Q: What does rev-vdW-DF2 give for adsorbed Al(C2H5)F on Al-terminated Al3Ta(110)?
A: The intramolecular Al–F bond length of the adsorbed species is 1.87 Å.